Formula	System	Method	d_C-H [Å]	Smallest bond length d(C–C) [Å]	Longest C-C bond distance [Å]	d_C-Co [Å]	Height h above the top non-H atom of the adsorbate-free slab [Å]
low-cristobalite SiO₂ (101) facet terminated by single silanols at 4.9/nm²	C atom (in a molecule with no bond to the surface; bonded to H, 2 C and Co; one of 5 alike) of intact adsorbed CoCp(CO)2, coverage = 0.61/nm2	r2SCAN+rVV10	1.08	1.41	1.44	2.09	1.7